## pair of neutral Sr and Pb atoms in vacuum, lowest-energy state found, with respect to the isolated atoms
scalar-relativistic Hartree-Fock results
remark: not checked against measurements
interatomic potential at 0.8 Å: 727.4 eV
interatomic potential at 0.9 Å: 452.2 eV
interatomic potential at 1 Å: 289.7 eV